When tetragonal Ba2Sr2Sb2O (I4/mmm) is calculated with SevenNet-l3i5 (machine-learned potential), the E_f is -1.6 eV atom⁻¹.
When monoclinic MgSbS2I (C2/m) is calculated with PBEsol+D3 (remark: doubtful: it includes the strain energy of another functional's geometry), the E_f is -1.0 eV atom⁻¹.
We ran PET-OMat-S (machine-learned potential) on Co2TiSi2 (I4/mmm) and found that its elastic stiffness c44 is 70.11 GPa, its Poisson's ratio ν_H in the Hill approximation is 0.312, its v_L (polycrystal) is 6.907 km s⁻¹, its isotropic aggregate V_S is 3.607 km s⁻¹ and its θ_D from the mean sound velocity is 513.0 K.
When Ta3Pb (I-42m) (-3% biaxial strain in the (110) plane) is calculated with HSE06, the density of states within about 0.4 eV of the Fermi energy is 0.520 states/eV per atom, the strain energy is 33.09 meV per atom and the average of the two in-plane principal stresses (tension taken as positive) is -5.128 GPa.